{"compound": "silicon(IV) sulfide", "space_group": "Pna21, No. 33", "system": "under biaxial strain of +0.75% in the (001) plane", "method": "DFT-r2SCAN", "E(ε) − E(0) [meV/atom]": 0.563, "average in-plane stress (σ_xx + σ_yy)/2 (tensile > 0) [GPa]": 0.532}
{"compound": "KLiO", "space_group": "Cmce", "system": "+1.5% shear strain between [100] and [010]", "method": "DFT-r2SCAN", "E(ε) − E(0) [meV/atom]": 0.021, "shear stress τ [GPa]": 0.050}
{"compound": "InAlPAs", "space_group": "Pmm2", "system": "+1% biaxial strain in the (001) plane", "method": "rVV10", "E(ε) − E(0) [meV/atom]": 1.381, "average in-plane stress (σ_xx + σ_yy)/2 (tensile > 0) [GPa]": 0.897}
{"compound": "CaMg2Sb2", "space_group": "P-3m1, No. 164", "system": "+0.5% uniaxial deformation along [11-20]", "method": "DFT-PBEsol", "E(ε) − E(0) [meV/atom]": 0.140, "uniaxial tensile stress (negative in compression) [GPa]": 0.337}